N on O's site in amorphous In-Ga oxide (In:Ga = 3:1), at an O site originally bonded to In at 2.15 Å, In at 2.16 Å, In at 2.17 Å, In at 2.21 Å
functional: r²SCAN
remark: a learned potential made the glass; not checked against measurements, and a related check on crystals missed; the RPA puts such levels lower in energy; one site in one model; includes a lasting rearrangement of the glass
E_c − ε(+1/−1): 0.89 eV

SiOCH, modeled as methylated amorphous SiO2 with 2.8 Si-CH3 and 1.4 OH per nm², reaction Mo(C6H6)2 → Mo(C6H6)* + C6H6, simulation cell cross-section 1.45 nm²
functional: rev-vdW-DF2//r²SCAN+rVV10
remark: r2SCAN+rVV10 missed its lab check on barriers; a lower path may exist; a structure isn't fully relaxed; from a constrained structure, not a true saddle; one patch of a glass that a learned potential made; the slab may have a lower form
transition-state energy relative to the separated reactants: 0.79 eV

B-doped 3C-SiC (F-43m) with 3.12% of the C sites substituted (1.5×10²¹ cm⁻³), neutral dopants in a periodic supercell, undoped r2SCAN lattice parameters, without SOC
functional: r²SCAN
remark: not checked against measurements
Fermi level depth below the valence band maximum (undoped host, rigid-band approximation, same hole concentration): 0.159 eV
Fermi-level DOS of the undoped crystal in the rigid-band approximation (RBA) at the same hole density p: 1.3e+22 per eV per cm³

Rh [Fm-3m], decohesion at a (111) layer of aluminum atoms substituting for rhodium, Al coverage 4.0 atoms nm⁻² or 1 per 4 primitive 1×1 cells, no net cell charge, cleavage through a 2.19 Å interlayer gap
functional: r²SCAN
remark: not checked against measurements
Griffith work of fracture after relaxation (both fracture surfaces together): 4.49 J/m²